compound; symmetry; case; theory; remark; formation energy [eV/atom]
ordered W0.75Mo0.25C; #44; -; MACE-MPA-0 (machine-learned potential); -; -0.11
Ga3AlO6; R32; R32 order with 50% unlike pairs; MACE-MPA-0 (machine-learned potential); -; -2.27
Pb2CuTeO6; I4/m; -; SevenNet-0 (machine-learned potential); -; -1.00
SnYSbS4; #119; -; PBE; -; -0.87
La2Ir2Ga3Sb3; #8; -; PET-MAD-S 1.6 (machine-learned potential); -; -0.72
Co5Ni3Si2Ge2; #25; -; r2SCAN; doubtful: it includes the strain energy of another functional's geometry; -0.20
VCrP8; #5; -; PBE; doubtful: it includes the strain energy of another functional's geometry; -0.34
HfCoSi; #216; -; PET-OMat-S (machine-learned potential); -; -0.58
BaSrMn3F10; C2/m; -; PBE+U; -; -3.42
GeTiO3; #38; -; PBE; -; -2.20
Tl2PbSnI6; #123; -; PBE; -; -0.61
AlScGa6N8; #12; -; PBEsol; -; -0.52
AuGaNI; #160; -; PET-MAD-S 1.6 (machine-learned potential); doubtful: it includes the strain energy of another functional's geometry; 0.20
ordered MgTe0.5S0.5; #115; -; PET-OMAD-S+D3(BJ) (machine-learned potential); -; -1.09
HfNbAs4; Cm; -; PBEsol; -; -0.62
lanthanum tantalate; #36; -; SevenNet-0 (machine-learned potential); -; -3.29
YFeGa3; P4/mmm; -; PBE; -; -0.42
NbW3Se8; Pmm2; -; LDA; doubtful: it includes the strain energy of another functional's geometry; -0.66
glaserite-type K3NaSe2O8; P-3m1; -; SevenNet-0+D3(BJ) (machine-learned potential); -; -1.51
anti-Ruddlesden-Popper Sr4Sb2O; I4/mmm; -; MACE-MPA-0 (machine-learned potential); -; -1.62
Sn3Ge8Si3; #8; -; PBE; -; 0.07
AgScSSe; Cc; -; PET-OMat-S (machine-learned potential); -; -1.06
ordered Ru2As0.5P0.5; #99; -; PBEsol; -; -0.12
TaPbSe2S2; -; sheet; PBE; doubtful: it includes the strain energy of another functional's geometry; -0.54